Computed values

Task: estimate the r2SCAN result for Ni2HfTiO6 (space group R3) (+1.6% biaxial strain in the (0001) plane).
Answer: highest spin moment of any atom 1.667 Bohr magnetons

Task: estimate the r2SCAN result for HfVO4 (space group P2_1/c, monoclinic).
Answer: DOS within ~0.4 eV of E_F 0.257 states/eV per atom, spin polarization around the Fermi energy 99.62 % and highest spin moment of any atom 0.828 Bohr magnetons

Q: What does PBE give for zinc-blende AlP (space group F-43m) (-0.8% biaxial strain in the (001) plane) (remark: without LO-TO splitting)?
A: The highest optical phonon frequency at Γ is 433 1/cm.
Experimentally, unstrained AlP (F-43m) has a zone-centre TO phonon of 54.3 meV, or 438 cm⁻¹.

Task: estimate the r2SCAN result for NaNbO3 (space group R3c).
Answer: theoretical E_g 3.24 eV
Measurements on NaNbO3 (perovskite, Pbcm) find a band gap of 3.3 eV.

Q: What does LDA give for ordered Na0.25K0.75H (space group Pmmm, orthorhombic)?
A: The reciprocal of the direction-averaged inverse hole effective mass is 0.991 m_0, the G_H is 13.34 GPa, the isotropic Young's modulus in the Voigt–Reuss–Hill (VRH) scheme is 32.39 GPa, the ν (Hill average) is 0.214 and the longitudinal wave speed c_L in a polycrystal is 4.796 km/s.

Q: What does PBEsol+D3(BJ) give for In2PSb (space group R3m) (remark: doubtful)?
A: The DOS within ~0.2 eV of E_F is 0.049 states/eV per atom.

Q: What does PBE give for ordered Sn0.1Ge0.1Si0.8 (space group R3m, rhombohedral) (ε_biax = +1.5% in the (0001) plane)?
A: The strain energy E_s is 5.371 meV atom⁻¹ and the mean biaxial stress (tension positive) is 2.593 GPa.

Task: estimate the PBE result for a sheet of ordered CdS0.5Se0.5 (remark: doubtful).
Answer: valence band maximum below the vacuum level 4.84 eV